Ti4C3Ge (P63/mmc) / AM05 / density of states N(E) averaged over approximately E_F ± 0.4 eV 0.278 states/eV per atom
V3SnO8 (P2, No. 3), neutral vacancy on the oxygen sublattice (v_{O}) (site 3 of 4), 24-atom supercell / HSE / density of states N(E) averaged over approximately E_F ± 0.4 eV 0.006 states/eV per atom / total spin moment per cell 8 μ_B / largest local spin magnetic moment μ_spin 1.578 μ_B
Pt4Pd5Zn4 (I4/m, No. 87) / HSE / density of states N(E) averaged over approximately E_F ± 0.4 eV 0.437 states/eV per atom
ZrFeCoIn (F-43m, No. 216) / optB88-vdW (remark: doubtful: the average over energy may be far from the value at the Fermi level itself, and can even change the other way) / density of states N(E) averaged over approximately E_F ± 0.4 eV 0.635 states/eV per atom
ordered Mg0.25Cd0.75B2 (P6/mmm, No. 191) / r²SCAN / density of states N(E) averaged over approximately E_F ± 0.4 eV 0.207 states/eV per atom / energy of mixing ΔE_mix (reference states: MgB2 and CdB2, both in space group P6/mmm) 15.31 meV/atom
Ti4CoZn3 (P4/mmm, No. 123), neutral vacancy on the titanium sublattice (V_{Ti}) (next to 4 Co, 6 Ti and 4 Zn), 32-atom supercell / GGA-PBEsol / density of states N(E) averaged over approximately E_F ± 0.4 eV 0.941 states/eV per atom
hexagonal close-packed Ru, substitutional tantalum atom (Ta_{Ru}), substitution level 1/36 / r2SCAN+SOC / density of states N(E) averaged over approximately E_F ± 0.4 eV 0.794 states/eV per atom
Hf4ZnN2S (P-6m2, No. 187), neutral native nitrogen interstitial (N_{i}), 32-atom supercell / WC / density of states N(E) averaged over approximately E_F ± 0.4 eV 0.303 states/eV per atom
Zr3TiMoC5 (Cm) / GGA-PBEsol / density of states N(E) averaged over approximately E_F ± 0.4 eV 0.258 states/eV per atom
ScZr4 (C2/m, No. 12) / r²SCAN / density of states N(E) averaged over approximately E_F ± 0.4 eV 1.381 states/eV per atom
Ta4Nb4CN3 (P3m1, No. 156), neutral native nitrogen interstitial (N_{i}), 48-atom supercell / GGA-PBEsol / density of states N(E) averaged over approximately E_F ± 0.4 eV 0.416 states/eV per atom
Au8Ag3Al2 (Cmmm) / TM / density of states N(E) averaged over approximately E_F ± 0.4 eV 0.315 states/eV per atom